DFT results

BaPb3 (0001) surface (R-3m, no. 166), 14.2 Å thick film / DFT-r2SCAN / surface energy γ: 0.38 J/m²
Sr3Pt4Ge2 (1 1 0) surface (C2/m, no. 12), 7.9 Å thick film / DFT-r2SCAN / surface energy γ: 0.94 J/m²
lutetium oxyselenide (Lu2O2Se) (P63/mmc, no. 194), (11-20) facet, 5.6 Å thick film / DFT-HSE06 / surface energy γ: 1.08 J/m²
Cs2CuMnCl6 (1 0 0) surface (I4/mmm, no. 139), 7.2 Å thick film / DFT-r2SCAN / surface energy γ: 0.17 J/m²
SrPdSi3 (1 0 0) surface (I4mm, no. 107), 4.3 Å thick film / optPBE-vdW (remark: doubtful: it includes the strain energy of another functional's geometry) / surface energy γ: 0.93 J/m²
Y2Pt2Bi (P4/mbm), (100) surface, 3.9 Å film / AM05 (remark: doubtful: it includes the strain energy of another functional's geometry) / surface energy γ: 1.40 J/m²
Nb2O3 (C2/c), (110) surface, 8.8 Å film / DFT-r2SCAN / surface energy γ: 1.93 J/m²
HfTiMoCu (1 1 0) surface (P4mm, no. 99), 9.1 Å thick film / DFT-HSE06 (remark: doubtful: it includes the strain energy of another functional's geometry) / surface energy γ: 2.09 J/m²
Nb2W4Mo3 (10-10) surface (P-3m1, no. 164), 7.8 Å thick film / SG4 / surface energy γ: 3.57 J/m²
Ir6Zn5Ge (0 1 0) surface (Cmmm, no. 65), 12.7 Å thick film / HSEsol (remark: doubtful: it includes the strain energy of another functional's geometry) / surface energy γ: 2.26 J/m²
Ti6RuFe (1 0 0) surface (I4/mmm, no. 139), 10.6 Å thick film / N12 (remark: doubtful: it includes the strain energy of another functional's geometry) / surface energy γ: 2.16 J/m²
Pt5Cu2Ga (Pbam), (100) surface, 10.7 Å film / BEEF-vdW (remark: doubtful: it includes the strain energy of another functional's geometry) / surface energy γ: 1.74 J/m²
RhSn4 (0 1 0) surface (Ccce, no. 68), 11.5 Å thick film / DFT-PBEsol / surface energy γ: 0.63 J/m²
SrHN (Cmcm), (010) surface, 12.6 Å film / TM / surface energy γ: 0.68 J/m²
TaVB4 (11-20) surface (P6/mmm, no. 191), 9.1 Å thick film / DFT-HSE06 (remark: doubtful: it includes the strain energy of another functional's geometry) / surface energy γ: 2.88 J/m²
HfZrAuAg (P4mm), (110) surface, 12.2 Å film / DFT-PBEsol / surface energy γ: 1.69 J/m²
ordered In0.2Al0.8Sb (1 0 0) surface (I-4m2, no. 119), 8.8 Å thick film / DFT-HSE06 / surface energy γ: 0.57 J/m²
Sc5Fe (1 0 0) surface (C2/m, no. 12), 5.1 Å thick film / DFT-HSE06 (remark: doubtful: it includes the strain energy of another functional's geometry) / surface energy γ: 1.16 J/m²
Fe3N2 (Pnma), (001) surface, 22.0 Å film / DFT-r2SCAN / surface energy γ: 1.73 J/m²
Pd3Te2 (1 1 0) surface (Cmcm, no. 63), 11.1 Å thick film / DFT (LDA) (remark: doubtful: it includes the strain energy of another functional's geometry) / surface energy γ: 1.01 J/m²
PbAl2TiO6 (C2/c), (001) surface, 5.5 Å film / DFT-r2SCAN / surface energy γ: 0.81 J/m²
ScRuIn (1 1 0) surface (I4mm, no. 107), 11.8 Å thick film / r2SCAN+D3(BJ) / surface energy γ: 1.87 J/m²
AgAl6 (1 0 1) surface (I4/mmm, no. 139), 8.6 Å thick film / DFT-r2SCAN / surface energy γ: 1.05 J/m²
Heusler TiPd2Al (Fm-3m), (110) surface, 10.9 Å film / SOGGA (remark: doubtful: it includes the strain energy of another functional's geometry) / surface energy γ: 1.79 J/m²